{"formula": "GeNiZr half-Heusler", "xc": "the relaxation of a second structure type (r2SCAN)", "change in DFT band gap on transformation to the ZrBeSi-type structure [eV]": -0.82, "ΔV/V for the transformation to the ZrBeSi structure type [%]": -4.7}
{"formula": "CGaGeO₆", "sg": "P1, #1", "xc": "r2SCAN+rVV10", "theoretical Eg [eV]": 1.8}
{"formula": "Mn₂O₆TcTi", "sg": "Pc, #7", "xc": "r2SCAN+U", "atomic volume [Å³/atom]": 11}
{"formula": "rubidium auride", "sg": "Pm-3m, #221", "xc": "r2SCAN", "D_calc [g cm⁻³]": 6.83, "energy above the convex hull of competing phases [meV/atom]": 21, "cohesive energy [eV per atom]": 2.38, "measured": "density 6.78 g/cm³ (CsCl type)"}